Calculated properties

According to RPBE//rev-vdW-DF2, AlH3(N(CH3)3) on NiAl(100), Al termination (remark: the same calculation in rev-vdW-DF2 missed its lab check on binding energies) has a G_ads (harmonic), 10 Pa, 200 °C of -0.55 eV, a G_ads (harmonic), 10 Pa, 300 °C of -0.27 eV and a G_ads (harmonic), 10 Pa, 400 °C of 0.00 eV.

At the r2SCAN+rVV10//rev-vdW-DF2 level, AlH2(iPr-amd) adsorbed on Al-terminated θ-CuAl2(001) (iPr-amd: N,N'-diisopropylacetamidinate) (remark: the same calculation in rev-vdW-DF2 missed its lab check on binding energies) shows a G_ads (harmonic), 10 Pa, 300 °C of -0.19 eV and a G_ads (harmonic), 10 Pa, 400 °C of 0.16 eV.

According to r2SCAN+rVV10//rev-vdW-DF2, the 1,3-c-C6H8 adsorbate on Rh(100) (chd: 1,3-cyclohexadiene) (remark: the same calculation in rev-vdW-DF2 missed its lab check on binding energies) has a G_ads (harmonic), 10 Pa, 200 °C of -1.79 eV, a G_ads (harmonic), 10 Pa, 300 °C of -1.50 eV and a G_ads (harmonic), 10 Pa, 400 °C of -1.22 eV.